Computed values

| formula | case | theory | remark | surface binding energy of the adsorbate, E$_b$ (negative if bound) [eV] | adsorption energy relative to that on the clean surface (positive = destabilized) [eV] |
|---|---|---|---|---|---|
| CH$_3$CCH adsorbed on (110)-oriented, Al/Ni-terminated NiAl after prior adsorption of 5.3 Al(CH$_3$) per nm² | 0.94 nm² cell | r2SCAN+rVV10//rev-vdW-DF2 | the same calculation in rev-vdW-DF2 missed its lab check on clean surfaces | -1.95 | 0.34 |
| SiH$_4$ on Si-terminated NiSi$_2$(111) with 1.7 preadsorbed PF$_3$ per nm² | 1.15 nm² cell | rev-vdW-DF2 | this method missed its lab check on clean surfaces | -0.24 | -0.03 |